Computed values

We ran r2SCAN on a (100)-oriented tetragonal NpB4 surface (P4/mbm, tetragonal) (top layer NpB, then B) and found that its moment within spheres of topmost atoms (Np) is 3.49 μB. When the (100) surface of Au2MnAl (Fm-3m) (ending in half a plane of MnAl over 2 Au) is calculated with r2SCAN, the moment within spheres of topmost atoms (Mn) is 4.19 μB.